Formula, Space group, System, Functional, Remark, Calculated VBM–CBM gap [eV]
ErCuO3, "R-3c, No. 167", -, PBEsol+DMFT, not the ground state; 4f levels left out, 0.00
BaCaCdP2, Cmc21, on the lattice of BaCaZnP2, PBEsol+D3, -, 0.77
Al7Sb5As2, R3m, -2% biaxial strain in the (0001) plane, HSE06, -, 1.27
Mg2PdAl, "P4/mmm, No. 123", -1.2% uniaxial strain along [100], PBEsol, -, 0.00
VFe5S8, Pm, at 20 GPa, optB88-vdW, -, 0.00
TaNbN2, P3m1, -, LAK, -, 0.00
RhSbS, "Pmn21, No. 31", +1.5% uniaxial strain along [100], r2SCAN, -, 0.15
CoCuO4, "I41md, No. 109", on the lattice of IrCuO4, SCAN+rVV10, -, 0.00
Ni3Au2AgGe2, "Amm2, No. 38", -, PBEsol, -, 0.00
TiZr5C6, "C2/m, No. 12", -, PBEsol, -, 0.00
Ti6Y2N, "P-3m1, No. 164", at 3 GPa, mTASK, -, 0.00
Sr3LiPd3, "Cmcm, No. 63", -, HSE06, -, 0.00
NaCu2InTiSe4, "P-42m, No. 111", on the lattice of Cu2AgInTiSe4, DSH, -, 2.28
TaW3SSe7, "P3m1, No. 156", "-1.5% uniaxial strain along [11-20], other dimensions held", SCAN+rVV10, -, 0.00
Mn5B2, C2/c, "+3% uniaxial strain along [010], other dimensions held", r2SCAN, -, 0.00
NaBaHgBi, F-43m, "+1.5% biaxial strain in the (111) plane, other dimensions held", GW (G₀W₀@r2SCAN), -, 1.21